Computed values

1. CS3U5 in P6_3/mcm: r²SCAN mass that the first step takes up as Fe 36.6 %